DFT results

Task: estimate the PBEsol result for scandium indium nitride (Sc3In2N5) in I4/mmm (-1% (001) biaxial strain).
Answer: energy difference ΔE with respect to the unstrained lattice 3.029 meV per atom and average in-plane stress (tensile positive) -4.032 GPa